Computed values

crystal	space group	system	method	remark	result
pucherite (BVO)	-	-	RS-DDH+SOC	-	calculated minimum vertical band gap 3.706 eV
BaSI	Immm, #71	-	sX-LDA	-	calculated bandgap 2.76 eV
YNi₂GeSb	I4mm, #107	-	vdW-DF3-opt1	-	mean density of states in a window of roughly ±0.2 eV centred on E_F 0.464 states/eV per atom
InBiSe₂	R3m, #160	-	PET-OMAD-S (machine-learned potential)	-	elastic stiffness constant C44 18.11 GPa; Poisson's ratio from the Hill-averaged bulk and shear moduli 0.336; longitudinal wave velocity of the polycrystalline aggregate 2.762 km s⁻¹; v_t (polycrystal) 1.373 km s⁻¹; θ_D^el 151.2 K
GeSi₅C₅Sn	P3m1, #156	at 20 GPa	PBEsol	without LO-TO splitting	maximum zone-center phonon frequency (no LO-TO splitting) 971 cm^-1
tungstenite (tungsten disulfide)	P6₃/mmc, #194	+1.5% biaxial strain in the (0001) plane	rev-vdW-DF2	-	elastic strain energy 6.642 meV atom⁻¹; average in-plane stress (tensile positive) 4.149 GPa
K₂TlInCl₈	I4̄, #82	at 3 GPa	PBEsol	-	min. optical phonon freq. at Γ (imag. as negative) 36.98 cm^-1; ε_∞ (isotropic average) 3.328; isotropically averaged refractive index n(λ → ∞) 1.824; optical anisotropy Δn (n_e − n_o) -0.013
LuIr4Au	F-43m	on the lattice of LuNi4Au	HSE06	-	min. optical phonon freq. at Γ (imag. as negative) -102.1 cm^-1
Ba2CuNiO4	C2/m	-3% biaxial strain in the (001) plane, other dimensions held	r2SCAN	-	largest atomic spin magnetic moment 0.560 μ_B; elastic strain energy 21.40 meV atom⁻¹; average in-plane stress (tensile positive) -7.745 GPa
In₂AlP₂As	Cm, #8	at 1 GPa	SevenNet-0+D3(BJ) (machine-learned potential)	-	min. optical phonon freq. at Γ (imag. as negative) 42.95 cm^-1
B₂PAs	I4̄2d, #122	-3% uniaxial strain along [110]	EV93	doubtful	ε_∞ (isotropic average) 9.406; isotropically averaged refractive index n(λ → ∞) 3.067
Mg₂Zn₄Se₅Te	P3m1, #156	-	evGW0@r²SCAN	-	calculated minimum vertical band gap 2.185 eV
HfTiSnO₆	P312, #149	-	PBEsol	without LO-TO splitting	maximum zone-center phonon frequency (no LO-TO splitting) 709 cm^-1
La2Rh4NiPdB2	I4/mmm	-	SevenNet-l3i5 (machine-learned potential)	without LO-TO splitting	maximum zone-center phonon frequency (no LO-TO splitting) 579 cm^-1
Ti2Rh2AsP	P-4m2	-	SevenNet-0 (machine-learned potential)	-	cell volume per atom 16.6 Å^3/atom
SrO2	Cmcm	+2.25% uniaxial strain along [001], other dimensions held	r2SCAN	-	elastic strain energy 4.343 meV atom⁻¹; stress along the uniaxial loading direction (positive for tension) 3.414 GPa